{"formula": "zinc blende InSb", "case": "(110) slab, 11.7 Å thick film", "experimental value": "electron affinity = 4.59 eV (single crystal, (110) face, photoelectric threshold minus gap)", "xc": "HSE06", "electron affinity (EA) [eV]": 3.83}
{"formula": "rock salt LiBr", "sg": "Fm-3m", "case": "(001) slab, 8.3 Å thick film", "xc": "PBEsol", "electron affinity (EA) [eV]": 1.69}
{"formula": "3R-WS2", "sg": "R3m", "case": "sheet, 3 layers", "xc": "LDA", "remark": "doubtful", "electron affinity (EA) [eV]": 3.96}
{"formula": "AlScN2", "sg": "P4/mmm", "case": "(110) slab, 6.4 Å thick film", "xc": "PBE", "electron affinity (EA) [eV]": 2.45}
{"formula": "BiCdO2Br", "sg": "P21/m", "case": "(010) slab, 6.3 Å thick film", "xc": "HSE06", "electron affinity (EA) [eV]": 2.60}
{"formula": "Pb6S3SeTe2", "sg": "P2/m", "case": "(110) surface, 11.5 Å film", "xc": "r2SCAN", "electron affinity (EA) [eV]": 4.09}
{"formula": "monoclinic KO3Cl", "case": "(010) slab, 11.2 Å thick film", "xc": "revTPSS", "electron affinity (EA) [eV]": 1.16}
{"formula": "CuTe2Cl", "sg": "P21/c", "case": "free-standing 2D crystal, 2-layer", "xc": "PBE+D3", "electron affinity (EA) [eV]": 4.29}